formula; symmetry; theory; result
Ti2MnCu; Fm-3m; DFT-r2SCAN; "free-carrier plasma energy without interband screening 4.37 eV; lowest volume plasmon energy Ep 8.61 eV; plasmonic quality factor −ε1/ε2 at 633 nm 0.07; fraction of incident sunlight absorbed by an opaque specimen 41 %; visible transmittance T_vis at a film thickness of 10 nm 23 %; mean interband ε″ (800–2500 nm) 39"
AuCrSnSe3; Cmcm; DFT-r2SCAN; "gold 5d occupation number per atom 9.6; Au 5d-band center vs. EF (occupied states) -4.24 eV; chromium 3d occupation number per atom 4.7; Cr 3d-band center vs. EF (occupied states) -2.39 eV; tin 5s occupation number per atom 1.8; Sn 5s-band center vs. EF (occupied states) -6.27 eV"
MgFe6Sn6; P6/mmm; DFT-r2SCAN; "average net Bader charge per Mg atom 1.61 e; average net Bader charge per Fe atom 0.01 e; average net Bader charge per Sn atom -0.28 e"
YO (yttrium monoxide); Fddd; DFT-r2SCAN; V/N 20.2 A^3/atom
Sr6MgSi2; Immm; DFT-r2SCAN; ΔHf -0.26 eV atom⁻¹
SbOF3; Cmcm; r2SCAN+rVV10; V/N 12.7 A^3/atom
Ba3Cd2As4; C2/m; r2SCAN+rVV10; "barium 5p occupation number per atom 6.0; Ba 5p-band center vs. EF (occupied states) -13.55 eV; cadmium 4d occupation number per atom 10; Cd 4d-band center vs. EF (occupied states) -8.89 eV; arsenic 4s occupation number per atom 1.8; As 4s-band center vs. EF (occupied states) -10.24 eV"
Bi5O7I; C2/m; r2SCAN with spin–orbit coupling; "valence-band spin splitting Δv 0.00 meV; spin-splitting coefficient αVB 0.00 eV Å; spin-orbit-induced spin splitting in the conduction band 0.00 meV; spin-splitting strength α in the conduction band 0.00 eV Å"